Task: estimate the HSE06 result for LaSbSiO6 (space group P21/c).
Answer: calculated least direct gap 4.72 eV, calculated band gap with spin-orbit coupling 4.73 eV, density 5.19 g/cm³ and energy above competing phases 53 meV/atom

Q: What does HSE06 give for the indium gallium phosphide In3GaP4 (space group I-42m)?
A: The volume is 24 Å³ per atom.

Task: estimate the r2SCAN result for intermetallic Re4Os2Ir (space group P21/m).
Answer: magnetic moment 0.0 μB per atom

Q: What does HSE06 give for the beryllium chromium sulfide BeCr2S4 (space group Fd-3m)?
A: The calculated band gap is 2.2 eV.

Task: estimate the DD-r²SCANH with spin-orbit coupling result for the indium gallium aluminum nitride InGaAl2N4 (space group P-4m2).
Answer: excess of the least direct gap over the band gap by DD-r2SCANH 0.00 eV

Task: estimate the r²SCAN+rVV10 result for FeAlO2(OH)2 (space group Pmn21).
Answer: volume 8 Å³ per atom

Q: What does r2SCAN give for the dysprosium magnesium germanide Dy2MgGe2 (space group P4/mbm)?
A: The volume is 22 Å³ per atom.

Task: estimate the r2SCAN result for the scandium ruthenium germanide ScRuGe (space group P-62m).
Answer: volume 16 Å³ per atom